Computed values

We ran DFT-PBE on Ni3PtGeSi3 (space group Pm, #6) and found that its density of states N(E) averaged over approximately EF ± 0.4 eV is 0.322 states/eV per atom and its alloy formation enthalpy from the Pm parent compounds Ni4GeSi3 and Pt4GeSi3 is -1.902 meV per atom.
We ran DFT-r2SCAN on a (101)-oriented LiCuS surface (space group P42/mmc, #131) (6.4 Å film) and found that its ionization potential (IP) is 3.55 eV.
When a neutral Ru-on-Y antisite in YRu3B2 (space group P6/mmm) (36-atom cell) is calculated with DFT-PBEsol, the density of states N(E) averaged over approximately EF ± 0.4 eV is 0.651 states/eV per atom.
We ran DFT-PBE on the (11-20) surface of CdGeN2 (space group R3m) (5.0 Å film) and found that its average nearest-neighbor distance ⟨dNN⟩ is 1.905 Å, its vertical distance between the film's topmost and bottommost nuclei is 4.011 Å and its minimum nearest-neighbour distance is 1.759 Å.
When a neutral V_Zr center in Hf2ZrC3 (space group P-3m1, #164) (24-atom cell, from the pure elements) is calculated with MACE-MPA-0 (machine-learned potential), the formation enthalpy is 8.01 eV.
When a two-dimensional structure of boron nitride (space group Fmm2, #42) (2 layers) is calculated with DFT-r2SCAN, the electron band mass is 0.44 m_0.
We ran DFT-PBE on W substituting for Ta in TaNbRu2 (space group P4/mmm) (1 in 8) and found that its density of states N(E) averaged over approximately EF ± 0.4 eV is 0.868 states/eV per atom.
We ran DFT-PBEsol on a (010)-oriented Ti2SiGe surface (space group P-6m2, #187) (5.2 Å film) and found that its average nearest-neighbor distance ⟨dNN⟩ is 2.508 Å, its vertical distance between the film's topmost and bottommost nuclei is 3.923 Å and its minimum nearest-neighbour distance is 2.492 Å.